First-principles data

formula & space group & system & method & average volume per atom [Å³/atom] \\
\hline
trigonal Zn$_3$Cd$_3$SeTe$_5$ & P3m1 & P = 0.5 GPa & PET-MAD-S 1.6 (machine-learned potential) & 30.4 \\